Si(100)-(2×1), with one Cl on each dimer atom, etch step (*Si)2(*SiCl)GeCl + Cl2(g) → (*Si)2GeCl2 + *SiCl2 (Cl2 breaking the Ge-Si dimer bond; Ge in place of the reacting Si atom), 1.18 nm² cell
functional: RPBE//r²SCAN+rVV10
remark: not checked against measurements
energy of adsorption before the reaction step (negative if bound): 0.12 eV
reaction energy relative to the separated reactants: 0.26 eV
E_rxn at the lowest-energy site found, separated reactants → product: 0.07 eV

(2×1)-reconstructed Ge(100) carrying one Cl on every dimer atom, etch step Cl2(g) → Cl (on its neighbour Ge) + Cl (on the site's own Ge), with the surface's Ge-Ge (the named bond) parted (the first reaction of Cl2 near the Ge-Ge back bond of (*Ge)2GeCl2; once the site has reacted with 1 Cl2), surface unit cell of 1.28 nm²
functional: HSE06-D3(BJ)//r²SCAN+rVV10 with a ωB97M-V cluster correction
remark: not checked against measurements; includes the strain of a crowded layer
energy of adsorption before the reaction step (negative if bound): -0.23 eV
reaction energy relative to the separated reactants: -2.18 eV

hydrogen-terminated 4H-SiC(000-1) surface, reaction Al(CH3)3(g) + H* → Al(CH3)2* + CH4(g) (exchange with a surface group; the two bonds swap partners) at a surface C atom, 0.98 nm² surface cell
functional: RPBE//r²SCAN+rVV10
remark: not checked against measurements
energy change on reactant adsorption (adsorbed minus separated): 0.24 eV
reaction energy from separated reactants to separated products: -0.09 eV
reaction energy from isolated reactants to adsorbed products (before desorption): -0.01 eV
volatile by-product desorption energy: -0.08 eV

Al0.25Ga0.75N(0001) surface with spectator H adatoms away from the reaction site, reaction NH3(g) + CH3* → NH2* + CH4(g) (exchange with a surface group; the molecule's H atom bonds to the surface group's C atom, and the rest of the molecule stays on the surface) at a surface Ga atom, 0.75 ML H coverage, H on an adjacent Ga, 1.04 nm² surface cell
functional: ωB97M-V//r²SCAN+rVV10
remark: not checked against measurements; one random arrangement of the alloy
energy of adsorption before reaction, with negative values for bound states: -2.09 eV
reaction energy from separated reactants to separated products: -0.73 eV
reaction energy from separated reactants to adsorbed products, before desorption: -0.68 eV

unpassivated β-Si3N4 (10-10) surface, etch step PF3(g) → F (on 1 Si) + PF2 (on 1 N), with the surface's N-Si and N-Si parted (PF3 breaking its P-F bond), 1.32 nm² supercell
functional: RPBE//r²SCAN+rVV10
remark: not checked against measurements
energy change on adsorption of the intact reactant (negative if bound): -0.29 eV
product energy relative to the separated reactants: -3.15 eV

hydroxylated α-cristobalite SiO2(101) surface with a single-silanol density of 4.9 OH/nm², etch step (*CH2)2(*O)SiF + CH3F(g) → (*CH2)(*O)SiF2 + *CH2(CH3) (CH3F breaking the Si-C back bond; CH2 in place of two of the site's O neighbours), surface unit cell of 1.63 nm²
functional: r²SCAN+rVV10
remark: not checked against measurements
energy of adsorption before the reaction step (negative if bound): -0.43 eV
reaction energy relative to the separated reactants: 1.17 eV
E_rxn at the lowest-energy site found, separated reactants → product: -1.40 eV

hydroxylated wurtzite ZnO(0001) (5.6 bridging OH nm⁻²), reaction O-H* + In(NMe2)3 → O-In(NMe2)2* + HNMe2 (first ligand exchange), surface cell area 1.08 nm²
functional: r²SCAN+rVV10
remark: not checked against measurements; the polar slab has an unscreened field
energy of adsorption before reaction, with negative values for bound states: -3.24 eV
reaction energy from separated reactants to separated products: -2.41 eV
reaction energy from separated reactants to adsorbed products, before desorption: -3.07 eV
energy of desorption of the gaseous product: 0.66 eV

bare RuAl(110), etch step CHF3(g) → CHF2 (on 2 Ru) + F (on 1 Al and 1 Ru) (CHF3 breaking its C-F bond), 1.00 nm² cell
functional: rev-vdW-DF2//r²SCAN+rVV10
remark: not checked against measurements; its electronic state is in doubt; r2SCAN+rVV10's magnetism here may be an artefact
energy of adsorption before the reaction step (negative if bound): -0.19 eV
reaction energy relative to the separated reactants: -1.01 eV

adsorbate-free anatase TiO2(101), etch step ClF3(g) → ClF2 (on 1 O) + F (on 1 Ti) (ClF3 breaking its Cl-F bond), 1.16 nm² supercell
functional: RPBE//r²SCAN+rVV10
remark: not checked against measurements
energy change on adsorption of the intact reactant (negative if bound): -0.23 eV
product energy relative to the separated reactants: -0.45 eV

hydroxylated rutile SnO2(110), with 4.7 terminal OH and 4.7 bridging OH per nm², reaction O-H* + GaMe3 → O-GaMe2* + CH4 (first ligand exchange), 1.29 nm² cell
functional: RPBE//r²SCAN+rVV10
remark: not checked against measurements; sensitive to the slab's thickness
energy of adsorption before reaction, with negative values for bound states: 0.20 eV
reaction energy from separated reactants to separated products: -1.15 eV
reaction energy from separated reactants to adsorbed products, before desorption: -1.05 eV
energy of desorption of the gaseous product: -0.10 eV

α-MoO3 (010), clean surface, ligand transfer O* + COCl2 → O-COCl* + Cl*, which hands Cl to a top Mo atom (originally bonded to 6 O), surface unit cell of 1.29 nm²
functional: HSE06-D3(BJ)//r²SCAN+rVV10
remark: not checked against measurements; the slab may be too thin
energy of adsorption before the reaction step (negative if bound): -0.32 eV
reaction energy relative to the separated reactants: 0.52 eV

clean (111)-oriented CoSi2 surface terminating in a silicon–cobalt–silicon triple layer, etch step CCl4(g) → CCl3 (near the surface, with no covalent bond to it) + Cl (on 1 Co and 1 Si) (CCl4 breaking its C-Cl bond), surface unit cell of 1.10 nm²
functional: r²SCAN+rVV10
remark: not checked against measurements
energy of adsorption before the reaction step (negative if bound): -0.41 eV

clean copper (111) surface, reaction ZnEt2 → ZnEt* + Et* (dissociative adsorption), surface cell area 0.88 nm²
functional: r²SCAN+rVV10
remark: not checked against measurements
energy of adsorption before reaction, with negative values for bound states: -1.17 eV
reaction energy from separated reactants to product: -1.55 eV

LaF3(0001) slab, ligand transfer F* + SiCl2(CH3)2 → Cl* + SiFCl(CH3)2, which hands Cl to a top La atom (originally bonded to 9 F), surface unit cell of 1.33 nm²
functional: HSE06-D3(BJ)//r²SCAN+rVV10
remark: not checked against measurements
energy of adsorption before the reaction step (negative if bound): -0.78 eV

(0001)-oriented α-Al2O3 with a hydroxylated surface, 15.3 bridge-bonded OH per nm², reaction O-H* + Si(nPr)Cl3 → O-Si(nPr)Cl2* + HCl (first ligand exchange), surface cell area 1.37 nm²
functional: r²SCAN+rVV10
remark: not checked against measurements
energy of adsorption before reaction, with negative values for bound states: -0.69 eV
reaction energy from separated reactants to separated products: -0.23 eV
ΔE_rxn from the separated reactants to the separated products, at the most favourable site found: -0.46 eV
reaction energy from separated reactants to adsorbed products, before desorption: -0.73 eV
energy of desorption of the gaseous product: 0.49 eV

Si0.5Ge0.5(100)-(2×1), with one H on each dimer atom, etch step (*Ge)2(*SiH)GeH + HCl(g) → (*Ge)2(*SiH)GeCl + H2(g) (HCl replacing H), 1.22 nm² cell
functional: HSE06-D3(BJ)//r²SCAN+rVV10
remark: not checked against measurements; one random arrangement of the alloy
energy of adsorption before the reaction step (negative if bound): -0.25 eV
reaction energy from the separated reactants to the separated products: -0.67 eV
reaction energy from the separated reactants to the adsorbed products, before desorption: -0.74 eV
ΔE_des of the gaseous product: 0.07 eV